{"formula": "cesium potassium sodium telluride (CsKNa2Te2)", "sg": "P4mm", "case": "V_Cs^{0}, supercell of 24 atoms", "xc": "WC", "remark": "doubtful", "net spin moment of the cell [μB]": 0.327, "largest spin moment on one atom [μB]": 0.048}
{"formula": "KTaO3", "sg": "Pm-3m", "case": "Sn substituting for Ta, 1 in 8", "xc": "r²SCAN+D3(BJ)", "remark": "doubtful", "net spin moment of the cell [μB]": 0.332, "largest spin moment on one atom [μB]": 0.032}
{"formula": "alpha-FeBiO3", "case": "Be_Bi, on 1 of 8 sublattice sites", "xc": "mBJ", "net spin moment of the cell [μB]": 1, "largest spin moment on one atom [μB]": 4.002}
{"formula": "2H-MoS2", "case": "La_Mo, on 1 of 8 sublattice sites", "xc": "LDA+U+SOC", "remark": "doubtful", "net spin moment of the cell [μB]": 1.738, "largest spin moment on one atom [μB]": 0.221, "largest orbital moment on one atom, in size [μB]": 0.058}
{"formula": "orthorhombic CaTiO3", "sg": "Pnma", "case": "Bi substituting for Ca, 12.5% Bi", "xc": "M08-SO", "remark": "doubtful", "net spin moment of the cell [μB]": 0.500, "largest spin moment on one atom [μB]": 0.079}
{"formula": "rubidium chromium hydride (Rb2CrH5)", "sg": "P4/mmm", "case": "Cd_Cr, on 1 of 4 sublattice sites", "xc": "r²SCAN+rVV10", "remark": "not the ground state", "net spin moment of the cell [μB]": 10, "largest spin moment on one atom [μB]": 2.373}
{"formula": "cesium copper sulfide (CsCuS)", "sg": "Cmcm", "case": "V_Cu^{0}, supercell of 36 atoms", "xc": "r²SCAN+D4", "net spin moment of the cell [μB]": 1, "largest spin moment on one atom [μB]": 0.097}
{"formula": "Ba3SSe2", "sg": "P-3m1", "case": "N substituting for S, 1 in 4", "xc": "DFT (r2SCAN)", "net spin moment of the cell [μB]": 0.997}
{"formula": "In3AlN4", "sg": "Pmn21", "case": "neutral In vacancy (site 2 of 3), 32-atom cell", "xc": "r²SCAN+D4", "net spin moment of the cell [μB]": 3, "largest spin moment on one atom [μB]": 0.656}
{"formula": "V-Zn compound VZn7", "sg": "Fm-3m", "case": "v_Zn^{0} (next to 12 Zn), supercell of 32 atoms", "xc": "DFT (r2SCAN)", "remark": "doubtful: two programs disagree under PBEsol", "net spin moment of the cell [μB]": 2.462, "largest spin moment on one atom [μB]": 1.540}
{"formula": "zirconium titanium platinum silicide (ZrTiPt2Si2)", "sg": "P-4m2", "case": "Ga_Si (site 2 of 2), on 1 of 8 sublattice sites", "xc": "BEEF-vdW", "remark": "doubtful: the moment doesn't fit the electron count, so bands are partly filled on this k-mesh", "net spin moment of the cell [μB]": 0.767, "largest spin moment on one atom [μB]": 0.191}
{"formula": "HgCd5SeTe5", "sg": "P3m1", "case": "V_Cd^{0} (site 4 of 5), supercell of 36 atoms", "xc": "r²SCAN+rVV10", "remark": "doubtful", "net spin moment of the cell [μB]": 0.144, "largest spin moment on one atom [μB]": 0.021}
{"formula": "strontium osmium oxide (Sr2OsO6)", "sg": "P-3", "case": "Na_Sr, on 1 of 6 sublattice sites", "xc": "WC", "net spin moment of the cell [μB]": 1, "largest spin moment on one atom [μB]": 0.177}
{"formula": "Zn3S2Se", "sg": "P-4m2", "case": "Bi substituting for Se, 1 in 8", "xc": "DFT (r2SCAN)", "remark": "doubtful", "net spin moment of the cell [μB]": 0.333, "largest spin moment on one atom [μB]": 0.083}
{"formula": "Sc2CrH6", "sg": "Fm-3m", "case": "Mn substituting for Cr, 1 in 4", "xc": "DFT (PBEsol)", "remark": "doubtful: the moment doesn't fit the electron count, so bands are partly filled on this k-mesh", "net spin moment of the cell [μB]": 0.555, "largest spin moment on one atom [μB]": 0.044}
{"formula": "chalcopyrite GaCuSe2", "case": "Ru_Cu, on 1 of 10 sublattice sites", "xc": "DFT (r2SCAN)", "net spin moment of the cell [μB]": 3, "largest spin moment on one atom [μB]": 1.975}
{"formula": "cesium scandium molybdenum oxide (CsScMo2O8)", "sg": "P-3m1", "case": "vanadium replacing molybdenum, on 1 of 6 sublattice sites", "xc": "DFT (PBEsol)", "net spin moment of the cell [μB]": 1, "largest spin moment on one atom [μB]": 0.315}
{"formula": "Al7P6As", "sg": "Imm2", "case": "neutral Al-on-P antisite (site 2 of 3), 28-atom cell", "xc": "PBEsol+D3(BJ)", "remark": "doubtful: the moment doesn't fit the electron count, so bands are partly filled on this k-mesh", "net spin moment of the cell [μB]": 1.301, "largest spin moment on one atom [μB]": 0.132}
{"formula": "lithium manganese oxide (LiMnO2)", "sg": "Fddd", "case": "Mg_Li, on 1 of 8 sublattice sites", "xc": "TM", "net spin moment of the cell [μB]": 1, "largest spin moment on one atom [μB]": 4.302}
{"formula": "RaCoTeO6", "sg": "P312", "case": "neutral Ra interstitial, 27-atom cell", "xc": "hybrid DFT (HSE06)", "net spin moment of the cell [μB]": 1, "largest spin moment on one atom [μB]": 0.194}
{"formula": "alpha-Ga2O3", "sg": "R-3c", "case": "Li_Ga, on 1 of 16 sublattice sites", "xc": "DFT (r2SCAN)", "net spin moment of the cell [μB]": 2, "largest spin moment on one atom [μB]": 0.298}
{"formula": "lithium tantalum oxide (Li3TaO4)", "sg": "I-43m", "case": "Zn_Li, on 1 of 12 sublattice sites", "xc": "DFT (PBEsol)", "net spin moment of the cell [μB]": 0.999, "largest spin moment on one atom [μB]": 0.362}
{"formula": "magnesium indium aluminum oxide (MgInAlO4)", "sg": "Cm", "case": "Si_Al (4-fold site), on 1 of 4 sublattice sites", "xc": "DD-RSH-CAM", "remark": "doubtful", "net spin moment of the cell [μB]": 0.500, "largest spin moment on one atom [μB]": 0.067}
{"formula": "orthorhombic MgSiN2", "sg": "Pna21", "case": "Mo substituting for Si, 1 in 8", "xc": "PBEsol+SOC", "net spin moment of the cell [μB]": 1.998, "largest spin moment on one atom [μB]": 1.448, "largest orbital moment on one atom, in size [μB]": 0.057}
{"formula": "magnesium cadmium mercury sulfide (MgCd2HgS4)", "sg": "Pm", "case": "V_Hg^{0}, supercell of 32 atoms", "xc": "WC", "remark": "doubtful: the moment doesn't fit the electron count, so bands are partly filled on this k-mesh", "net spin moment of the cell [μB]": 1.846, "largest spin moment on one atom [μB]": 0.306}
{"formula": "CuBC4N4", "sg": "P-43m", "case": "Mo_Cu, on 1 of 4 sublattice sites", "xc": "DFT-LDA", "net spin moment of the cell [μB]": 1, "largest spin moment on one atom [μB]": 0.358}
{"formula": "barium manganese niobium oxide (Ba3MnNb2O9)", "sg": "P-3m1", "case": "V_Nb^{0}, supercell of 30 atoms", "xc": "DFT (r2SCAN)", "net spin moment of the cell [μB]": 5, "largest spin moment on one atom [μB]": 2.583}
{"formula": "ZnCd3SeTe3", "sg": "Pmm2", "case": "Sb_Cd (next to 1 Se and 3 Te), on 1 of 12 sublattice sites", "xc": "PBEsol+D3(BJ)", "remark": "doubtful: the moment doesn't fit the electron count, so bands are partly filled on this k-mesh", "net spin moment of the cell [μB]": 0.750, "largest spin moment on one atom [μB]": 0.172}
{"formula": "magnesium cadmium zinc oxide (Mg2CdZnO4)", "sg": "I-42m", "case": "Ag_Cd, on 1 of 8 sublattice sites", "xc": "DFT (r2SCAN)", "net spin moment of the cell [μB]": 1, "largest spin moment on one atom [μB]": 0.288}
{"formula": "potassium sodium tin chloride (KNaSn2Cl6)", "sg": "R3", "case": "V_Cl^{0} (site 1 of 2), supercell of 30 atoms", "xc": "DFT (PBEsol)", "net spin moment of the cell [μB]": 1, "largest spin moment on one atom [μB]": 0.246}
{"formula": "Mg8SiGe3", "sg": "Pm-3m", "case": "neutral Ge interstitial, 24-atom cell", "xc": "mBJ", "net spin moment of the cell [μB]": 0.000, "largest spin moment on one atom [μB]": 0.000}
{"formula": "aluminum nitride (AlN)", "sg": "F-43m", "case": "Na_Al, on 1 of 27 sublattice sites", "xc": "DFT (PBEsol)", "net spin moment of the cell [μB]": 2, "largest spin moment on one atom [μB]": 0.302}